DFT results

formula  symmetry  system  theory  remark  result
Ge-I  -  substitutional Y atom (Y$_{\mathrm{Ge}}$), charge state -1, Y relaxed off-center  r2SCAN  rough, as an atom is too loosely held to be harmonic  spring constant for stretching between yttrium and each of the 3 closest germanium atoms adjacent to it or to its initial position 5.2 eV/Å²; stretching constant k(Y–Ge) for the 4th nearest Ge among atoms neighboring Y or its starting site 4.1 eV/Å²
cubic RhSi  #198  free-standing [110] nanowire (d = 0.59 nm), wire stoichiometry Rh$_7$Si$_7$, 14 atoms in the 1D unit cell, temperature 300 K, axial current flow  PBEsol on rescaled r2SCAN geometries  not checked against measurements  G$_{ball}$ (ΔE$_F$ = -0.2 eV) 0.646 G₀; G$_{ball}$ (ΔE$_F$ = -0.1 eV) 1.01 G₀; G$_{ball}$ (ΔE$_F$ = +0.1 eV) 1.20 G₀; G$_{ball}$ (ΔE$_F$ = +0.2 eV) 1.37 G₀
amorphous SiO2 with 4.1 OH per nm²  -  band of the Si-O stretch of OH bonded to Si (the 2nd highest in wavenumber of 3 such; one mode per cell) at the reacting site after the step O-SiHCl2* + H2O → O-SiHCl(OH)* + HCl (earlier: SiHCl3 binds at O-H and loses Cl as HCl), 1.5 nm² cell  rev-vdW-DF2  not checked against measurements; one small patch, and a learned potential made the glass; the product may have lower forms  infrared intensity per cell for polarization perpendicular to the surface 39 km/mol
the gas-phase dissociation Te(SiH3)2 → Te(SiH3) + SiH3  -  -  r2SCAN-D4//ωB97X-D3(BJ)  not checked against measurements  bond cleavage energy at 0 K 2.55 eV
gas-phase dissociative electron attachment e⁻ + PMe3 → PMe2⁻ + CH3  -  -  B2GP-PLYP-D3(BJ)//ωB97X-D3(BJ)  not checked against measurements  thermochemical onset at 0 K 2.50 eV
wurtzite GaN  -  defect pair of a F-for-N substitution and a F-for-N substitution (F$_{\mathrm{N}}$–F$_{\mathrm{N}}$), charge +2, atom: F with 3 Ga at 2.03 to 2.11 Å, 1 N at 2.51 Å and 1 F at 2.53 Å, part of the defect  r2SCAN  -  F Bader charge q (ground state) -0.83 e
gas-phase dissociative ionization e⁻ + Ru(dmbd)(CO) → Ru(CO)⁺ + dmbd + 2 e⁻  -  dmbd: 2,3-dimethylbutadiene  r2SCAN-D4//ωB97X-D3(BJ)  not checked against measurements  thermochemical onset at 0 K 10.55 eV
amorphous HfO$_2$ with 6.7 OH/nm²  -  reaction O-H* + MoO2Cl2 → O-MoO2Cl* + HCl at a full inhibitor layer of acetylacetone (enol) (bound by Hacac + OH* → C5H7O2* + H2O; 3.3 per nm²), less one molecule per cell,, 1.19 nm² slab cell, gas phase at 10 Pa  transition-state theory on r2SCAN+rVV10  not checked against measurements; from a constrained structure, not a true saddle; one patch of a glass that a learned potential made; the products lie above the transition state; with estimated vibrations  log10(r$_{net}$ / s⁻¹) per site at 250 °C, competing reactions neglected 4.2; log10(r$_{net}$ / s⁻¹) per site at 400 °C, competing reactions neglected 4.1; log10(r$_{net}$ / s⁻¹) per site at 550 °C, competing reactions neglected 3.8